r²SCAN gives RhSr₂Zn (Amm2) an average Bader volume of Sr of 22.8 Å^3, an average Bader volume of Rh of 38.0 Å^3 and an average Bader volume of Zn of 29.8 Å^3.